DFT results

GGA-PBEsol predicts that Sc2ZrFe (Cmcm) has a theoretical density of 5.09 g/cm^3, a formation energy ΔE_cp relative to the most competing phases of 8 meV atom⁻¹ and a DOS at E_F of 1.10 per eV per atom.
r2SCAN meta-GGA predicts that As7 O20 Te1 (C2) has a theoretical density of 4.40 g/cm^3, a formation energy ΔE_cp relative to the most competing phases of 34 meV atom⁻¹ and a cohesion energy of 3.94 eV atom⁻¹.
r²SCAN+rVV10 predicts that Ni2Bi (Cmcm) has a theoretical density of 10.20 g/cm^3, a formation energy ΔE_cp relative to the most competing phases of 93 meV atom⁻¹, a cohesion energy of 4.03 eV atom⁻¹ and a DOS at E_F of 0.79 per eV per atom.
r²SCAN+U predicts that Ca3 Fe4 O24 V6 (P-1) has a theoretical density of 3.46 g/cm^3 and a formation energy ΔE_cp relative to the most competing phases of 14 meV atom⁻¹.